CoNi3Ge2Si2 [Pm], +1.5% uniaxial strain along [010] by GGA-PBEsol -> near-Fermi-level density of states (DOS, window half-width ≈ 0.2 eV) 0.300 states/eV per atom, strain energy per atom 0.337 meV per atom, uniaxial stress (tension positive) 0.579 GPa
μ-Ta7Fe6, ↑↓↑↓ spin stacking of (0001) planes by GGA-PBE -> near-Fermi-level density of states (DOS, window half-width ≈ 0.4 eV) 1.038 states/eV per atom, maximum site-projected spin moment 1.438 μ_B, total energy with respect to the ferromagnetically initialised solution -0.18 meV per Fe atom
ScAuGa [P63mc], +0.8% biaxial strain in the (0001) plane by GGA-PBE -> lattice strain perpendicular to the (0001) planes -1.025 %
ScMn2 [P63/mmc] by MACE-MPA-0 (machine-learned potential) -> V/N 14.1 Å3/atom